Calculated properties

Crystal & Symmetry & Case & Functional & Remark & Heat of formation [eV per atom] \\
\hline
PbHgS$_2$ & P$\bar{6}$m2, no. 187 & - & vdW-DF-C09 & doubtful: it includes the strain energy of another functional's geometry & -0.21 \\
zirconium tantalum tungsten carbide ZrTaWC3 & P-3m1 & P-3m1 order with 0% unlike pairs & PET-MAD-S 1.6 (machine-learned potential) & - & -0.55 \\